transition-state theory on r²SCAN+rVV10 (no better than guessing on published processes) run on pristine Cu(111) compared to a-Al₂O₃ with a surface OH density of 7.2 per nm², initial uptake of bis(cyclopentadienyl)dimethylhafnium with no inhibitor, p_precursor = 10 Pa (remark: this method missed its lab check on sticking probabilities; first steps on ideal surfaces, not a film's selectivity; one patch of a glass that a learned potential made; the limits are for a further step that takes 1 s or no time; the slab has a lower form; this approach missed its lab check on selectivity; uptake on Cu(111) may be too high) finished: lower bound on the uptake rate on Cu(111) relative to that on Al₂O₃ at 150 °C, as log10 = -6.3, lower bound on the uptake rate on Cu(111) relative to that on Al₂O₃ at 250 °C, as log10 = -5.7, lower bound on the uptake rate on Cu(111) relative to that on Al₂O₃ at 350 °C, as log10 = -4.6, upper end of the range of log10(rate on Cu(111) / rate on Al₂O₃) for uptake at 150 °C = -2.3, upper end of the range of log10(rate on Cu(111) / rate on Al₂O₃) for uptake at 250 °C = -2.7